Crystal & Space group & Case & Method & Result \\
\hline
C$_6$N$_6$Te$_3$ & #11 & lattice parameters set to C$_6$N$_6$Se$_3$ values & rVV10 & mean NN distance 1.442 angstrom; mean Te-site bond distance (CN = 2) 2.113 angstrom \\
Bi$_2$GaS$_4$I & #12 & lattice parameters set to Bi$_2$InS$_4$I values & PBEsol & mean NN distance 2.637 angstrom; mean Ga-site bond distance (CN = 6) 2.541 angstrom \\
Ti$_4$Co$_2$AgIn$_4$ & #10 & +2.4% biaxial strain parallel to (001), zero out-of-plane strain & r2SCAN & mean NN distance 2.603 angstrom; minimum first-shell coordination distance d$_{min}$ of Ti 2.407 angstrom; longest center-to-vertex distance in the Ti coordination polyhedron 2.582 angstrom \\
B$_2$PSb & #122 & lattice parameters set to B$_2$PAs values & HSE06 & mean NN distance 1.950 angstrom; mean Sb-site bond distance (CN = 4) 2.158 angstrom \\
Cd$_4$HgSeTe$_4$ & #107 & lattice parameters set to Pb$_4$HgSeTe$_4$ values & r2SCAN & mean NN distance 2.844 angstrom; mean Cd-site bond distance (CN = 6) 3.148 angstrom \\
ZrFeOs2B2 & Cmmm & spins 120° spiral & PBEsol & mean NN distance 2.243 angstrom \\
Sc$_2$YAlN$_4$ & #8 & lattice parameters set to Sc$_2$InAlN$_4$ values & PBEsol & mean NN distance 2.140 angstrom; mean Y-site bond distance (CN = 6) 2.300 angstrom \\
VMo$_2$Se$_2$Te$_4$ & #156 & lattice parameters set to HfMo$_2$Se$_2$Te$_4$ values & rVV10 & mean NN distance 2.718 angstrom; mean V-site bond distance (CN = 6) 2.607 angstrom \\
Au$_2$InBi & #123 & uniaxial [100] strain of -2.25%, laterally clamped & r2SCAN & mean NN distance 2.871 angstrom; minimum first-shell coordination distance d$_{min}$ of Au 2.871 angstrom; longest center-to-vertex distance in the Au coordination polyhedron 2.901 angstrom \\
SrMg$_2$Pd & #63 & lattice parameters set to SrMg$_2$Cu values & r2SCAN & mean NN distance 2.864 angstrom; mean Pd-site bond distance (CN = 9) 2.937 angstrom \\
WCoNi2Ge2 & P4mm & on the lattice of WPdNi2Ge2 & r2SCAN & mean NN distance 2.421 angstrom; mean Co-site bond distance (CN = 13) 2.836 angstrom \\
Hf$_2$WS$_2$Se$_4$ & #156 & uniaxial [1$\bar{1}$00] strain of +2.4%, laterally clamped & rev-vdW-DF2 & mean NN distance 2.606 angstrom; minimum first-shell coordination distance d$_{min}$ of W 2.500 angstrom; longest center-to-vertex distance in the W coordination polyhedron 2.526 angstrom \\
Y$_3$Lu$_3$Ta$_2$O$_{14}$ & #5 & strained +1.2% in shear between [010] and [001] & r2SCAN & mean NN distance 2.084 angstrom; minimum first-shell coordination distance d$_{min}$ of O 1.923 angstrom; longest center-to-vertex distance in the O coordination polyhedron 2.384 angstrom \\
Ag$_3$CuRu$_2$ & #38 & +1.5% biaxial strain parallel to (001), zero out-of-plane strain & r2SCAN & mean NN distance 2.727 angstrom; minimum first-shell coordination distance d$_{min}$ of Ru 2.674 angstrom; longest center-to-vertex distance in the Ru coordination polyhedron 2.982 angstrom \\
Mn$_3$P & #63 & uniaxial [010] strain of -2.4%, laterally clamped & PBEsol & mean NN distance 2.225 angstrom; minimum first-shell coordination distance d$_{min}$ of Mn 2.166 angstrom; longest center-to-vertex distance in the Mn coordination polyhedron 2.649 angstrom \\
dicobalt boride & #140 & +2.4% biaxial strain parallel to (001), zero out-of-plane strain & PBEsol & mean NN distance 2.124 angstrom; minimum first-shell coordination distance d$_{min}$ of B 2.087 angstrom; longest center-to-vertex distance in the B coordination polyhedron 2.143 angstrom \\